crystal & space group & theory & result \\
\hline
EuCs₂Cl₅ & Pnma, orthorhombic & r²SCAN+rVV10 & avg. Bader vol. (Cs) 38.6 Å3; avg. Bader vol. (Eu) 16.8 Å3; avg. Bader vol. (Cl) 34.3 Å3 \\
CrHfSb₄ & Cm, monoclinic & r²SCAN & maximum integrated spin magnetization within an atomic sphere 3.37 μB \\